Calculated properties

crystal  functional  remark  result
R-3m KErTe2(10-14) on Ia-3 Sc2O3(110)  r²SCAN+rVV10  -  work of separation W_sep 0.979 J/m²; shortest interatomic distance across the interface 2.20 Å; interface dipole potential step ΔV 1.51 eV
P42/mnm TaO2(100) on C2/c Ba2ZnO3(001), fit 2  r²SCAN+rVV10 with HSE06 band edges  this method failed a lab check: a barrier's change between two metals on one substrate  electron Schottky barrier 1.06 eV; hole Schottky barrier 3.41 eV
LaZn(100) [Pm-3m] deposited on ZnIn2Te4(100) [I-4]  r²SCAN+rVV10  this method failed a lab check: work of separation  work of separation W_sep 1.66 J/m²
BaF2(111) [Fm-3m]/Na3OCl(100) [Pm-3m], fit 3  r²SCAN+rVV10 with HSE06 band edges  -  barrier height for holes going from BaF2 to Na3OCl -3.72 eV; barrier height for electrons going from Na3OCl to BaF2 1.45 eV